Simulation summary

- Ia-3 Mg3P2(110) on Fm-3m HfO2(110): r²SCAN+rVV10 W_sep 1.55 J m⁻², closest atomic contact across the interface 1.94 Å, interfacial dipole shift 1.59 eV
- P42/nmc ZrO2(100) on Cm ScAl3N4(010) [wurtzite (11-20)]: r²SCAN+rVV10 W_sep 2.10 J m⁻², closest atomic contact across the interface 1.76 Å, interfacial dipole shift -0.812 eV
- aluminum diboride (10-12)/yttrium orthovanadate (100) stack: r²SCAN+rVV10 (remark: this method failed a lab check: work of separation) W_sep 1.22 J m⁻²
- Ir(001) on Sb2O3(100) (valentinite structure): r²SCAN+rVV10 (remark: this method failed a lab check: a work of adhesion's change between two substrates) W_sep 1.22 J m⁻², work of adhesion Wad (at most 2γ_metal) 1.22 J m⁻², angle of contact 131 °